First-principles data

triclinic Nb3 O24 Sc11 [P1] by r²SCAN -> shear modulus 81 GPa, Young's modulus 212 GPa